DFT results

compound & symmetry & system & theory & defect formation enthalpy ΔH_f [eV] \\
\hline
WSiC2 & P63mc & neutral Si-site vacancy, 32-atom cell, from the pure elements & DFT-PBE & 3.9 \\